Simulation summary

crystal & symmetry & system & functional & cleavage stress σ at an opening of 0.15 Å (unrelaxed) [GPa] & cleavage stress σ at an opening of 0.3 Å (unrelaxed) [GPa] & cleavage stress σ at an opening of 0.4 Å (unrelaxed) [GPa] & cleavage stress σ at an opening of 0.45 Å (unrelaxed) [GPa] & cleavage stress σ at an opening of 0.6 Å (unrelaxed) [GPa] & cleavage stress σ at an opening of 0.8 Å (unrelaxed) [GPa] \\
\hline
NbC (niobium carbide) & Fm$\bar{3}$m & cleavage on the (100) plane, cut between atomic planes 2.24 Å apart, with Nb and C outermost on both sides & DFT-r2SCAN & 22.2 & 31.1 & 32.2 & 32.0 & 29.7 & 24.2 \\